Calculated properties

a-Si3N4 with an areal density of 4.3 per nm² for NH2 and 4.3 per nm² for NH, tetraisopropoxohafnium adsorbed, 2.33 nm² supercell by optB88-vdW//r2SCAN+rVV10 (remark: not checked against measurements; one patch of a glass that a learned potential made; the slab has a lower form) => molecular adsorption energy (negative if bound) -2.18 eV
amorphous SiO2 surface with an OH density of 4.1 nm⁻², bis(dimethylamino)dimethylsilane adsorbed, 1.45 nm² supercell by r2SCAN+rVV10 (remark: not checked against measurements; one patch of a glass that a learned potential made; the slab has a lower form) => molecular adsorption energy (negative if bound) -1.30 eV